1. hydroxylated α-cristobalite SiO2(101) (single silanols, 4.9 OH/nm²), reaction O-SiH2(NEt2)* + NH2 → O-SiH2(NEtCHMe)* + NH3 (hydrogen abstraction by a radical; following O-H* + SiH2(NEt2)2 → O-SiH2(NEt2)* + HNEt2; the grafted Si is bonded to one O of the surface), simulation cell of area 1.63 nm²: r2SCAN+rVV10 highest occupied level of the slab (after the step, with any gaseous product gone, relative to vacuum) -3.80 eV, lowest unoccupied level of the slab (after the step, with any gaseous product gone, relative to vacuum) -1.43 eV, change in the cell's outward dipole (after the step, with any gaseous product gone, from the surface before the step) -0.10 e Å
2. (111)-oriented silicon with H termination (1 H per surface Si), reaction Si-H* + SiH3(NiPr2) → Si-SiH3* + HNiPr2 (ligand exchange on a hydrogen-ended surface), simulation cell of area 1.15 nm²: r2SCAN+rVV10 (remark: its k-points omit Γ, so the gap may be too wide) highest occupied level of the slab (before the step, relative to vacuum) -5.05 eV, lowest unoccupied level of the slab (before the step, relative to vacuum) -3.62 eV, highest occupied level of the slab (after the step, with any gaseous product gone, relative to vacuum) -5.05 eV, lowest unoccupied level of the slab (after the step, with any gaseous product gone, relative to vacuum) -3.62 eV
3. amorphous Si3N4 surface terminated with 4.3 NH2 and 4.3 NH per nm², etch step (*N)3Si(NH2) + HF(g) + H2O(g) → (*N)3SiF + H2O(g) + NH3(g) (HF replacing NH2, with H2O as the proton's relay), four-coordinate Si site, Si-N = 1.72/1.75/1.77/1.77 Å in the initial state, 1.72 Å bond dissociates, 1.16 nm² periodic cell: r2SCAN+rVV10 (remark: its edge-sharing tetrahedra may be unusually reactive; one patch of a glass that a learned potential made; one site of one small amorphous model; the surface is metastable, as it has a lower form) highest occupied level of the slab (after the step, with any gaseous product gone, relative to vacuum) -4.72 eV, lowest unoccupied level of the slab (after the step, with any gaseous product gone, relative to vacuum) -0.86 eV, change in the cell's outward dipole (after the step, with any gaseous product gone, from the surface before the step) -0.14 e Å